DFT results

Compound, Symmetry, System, Functional, Result
Al5NAs4, Imm2, on the lattice of Ga5NAs4, DFT-r2SCAN, average nearest-neighbor distance 2.248 angstrom; mean first-shell distance at the Al site 2.300 angstrom
ordered Ga0.4Al0.6N, R3m, "-3.6% biaxial strain in the (0001) plane, other dimensions held", DFT-r2SCAN, average nearest-neighbor distance 1.858 angstrom; shortest N nearest-neighbour distance 1.849 angstrom; maximum first-shell N–neighbour separation r_max 1.927 angstrom
InCuPtSc, F-43m, on the lattice of ScPtPdIn, DFT-r2SCAN, average nearest-neighbor distance 2.830 angstrom; average distance from the Cu site to its 8 nearest neighbors 2.830 angstrom
AgBaSi2P3, P2_1/m, on the lattice of BaCuSi2P3, DFT-r2SCAN, average nearest-neighbor distance 2.418 angstrom; average distance from the Ag site to its 3 nearest neighbors 2.483 angstrom
CH4, I-43m, at 2 GPa, HSE06+D3, average nearest-neighbor distance 1.086 angstrom; shortest C nearest-neighbour distance 1.086 angstrom; maximum first-shell C–neighbour separation r_max 1.086 angstrom
Zr3NbGa2N2, P3m1, on the lattice of Ti3NbGa2N2, DFT-r2SCAN, average nearest-neighbor distance 2.285 angstrom; average distance from the Zr site to its 3 nearest neighbors 2.161 angstrom
Zn2Ni3Y, P6/mmm, on the lattice of YNi3Cu2, DFT-r2SCAN, average nearest-neighbor distance 2.489 angstrom; average distance from the Zn site to its 6 nearest neighbors 2.420 angstrom
GaAlNP, P1, "+2.25% uniaxial strain along [100], other dimensions held", DFT-r2SCAN, average nearest-neighbor distance 2.056 angstrom; shortest P nearest-neighbour distance 2.255 angstrom; maximum first-shell P–neighbour separation r_max 2.367 angstrom
beta-SeO2, -, "+1.6% biaxial strain in the (001) plane, other dimensions held", r2SCAN+D3(BJ), average nearest-neighbor distance 1.685 angstrom; shortest O nearest-neighbour distance 1.620 angstrom; maximum first-shell O–neighbour separation r_max 1.816 angstrom
CdPd7, Fm-3m, "+2.4% uniaxial strain along [110], other dimensions held", DFT-r2SCAN, average nearest-neighbor distance 2.790 angstrom; shortest Pd nearest-neighbour distance 2.790 angstrom; maximum first-shell Pd–neighbour separation r_max 2.857 angstrom
ordered In0.5Ga0.5Te, P3m1, "+2.4% biaxial strain in the (0001) plane, other dimensions held", r2SCAN+D3(BJ), average nearest-neighbor distance 2.704 angstrom; shortest Te nearest-neighbour distance 2.739 angstrom; maximum first-shell Te–neighbour separation r_max 2.839 angstrom
NiScLiSi, F-43m, "+2.4% biaxial strain in the (001) plane, other dimensions held", DFT-HSE06, average nearest-neighbor distance 2.612 angstrom; shortest Si nearest-neighbour distance 2.612 angstrom; maximum first-shell Si–neighbour separation r_max 2.612 angstrom
BaZn2AgSi, I4mm, on the lattice of BaMg2AgSi, DFT-r2SCAN, average nearest-neighbor distance 2.865 angstrom; average distance from the Zn site to its 4 nearest neighbors 2.716 angstrom
ZrBa2GeO6, P4/mmm, on the lattice of Ba2ZrSnO6, DFT-HSE06, average nearest-neighbor distance 2.176 angstrom; average distance from the Ge site to its 6 nearest neighbors 2.021 angstrom
Cu2NiTa, P4/mmm, on the lattice of TaNiAl2, DFT-r2SCAN, average nearest-neighbor distance 2.591 angstrom; average distance from the Cu site to its 4 nearest neighbors 2.517 angstrom
SnS2, Fd-3m, +5.4% shear strain between [001] and [110], DFT-r2SCAN, average nearest-neighbor distance 2.569 angstrom; shortest Sn nearest-neighbour distance 2.555 angstrom; maximum first-shell Sn–neighbour separation r_max 2.603 angstrom
MgP2O6, P-31m, on the lattice of MgAs2O6, DFT-r2SCAN, average nearest-neighbor distance 1.819 angstrom; average distance from the P site to its 6 nearest neighbors 1.766 angstrom
Sn2VS3Se3, R3, "+2.4% biaxial strain in the (0001) plane, other dimensions held", r2SCAN+D3(BJ), average nearest-neighbor distance 2.490 angstrom; shortest Se nearest-neighbour distance 2.664 angstrom; maximum first-shell Se–neighbour separation r_max 2.675 angstrom
GaNaFr2F6, Fm-3m, on the lattice of Fr2NaInF6, DFT-HSE06, average nearest-neighbor distance 2.261 angstrom; average distance from the Ga site to its 6 nearest neighbors 1.931 angstrom
thortveitite (Sc2Si2O7), C2/m, "+2.4% biaxial strain in the (001) plane, other dimensions held", DFT-r2SCAN, average nearest-neighbor distance 1.727 angstrom; shortest O nearest-neighbour distance 1.624 angstrom; maximum first-shell O–neighbour separation r_max 1.645 angstrom
Ga2CuLiSe4, I-4, "+1.5% uniaxial strain along [110], other dimensions held", DFT-r2SCAN, average nearest-neighbor distance 2.439 angstrom; shortest Ga nearest-neighbour distance 2.424 angstrom; maximum first-shell Ga–neighbour separation r_max 2.441 angstrom
Ti3Mn2Fe, P4/mmm, "+3% biaxial strain in the (001) plane, other dimensions held", DFT-PBEsol, average nearest-neighbor distance 2.592 angstrom; shortest Fe nearest-neighbour distance 2.591 angstrom; maximum first-shell Fe–neighbour separation r_max 2.591 angstrom
TiO2, Ibam, -, DFT-PBEsol, average nearest-neighbor distance 1.805 angstrom; cell parameter along the c axis 10.07 angstrom; average distance from the Ti site to its 4 nearest neighbors 1.807 angstrom
RbBrCl2, R-3m, on the lattice of CsBrCl2, DFT-PBEsol, average nearest-neighbor distance 2.668 angstrom; average distance from the Rb site to its 8 nearest neighbors 3.545 angstrom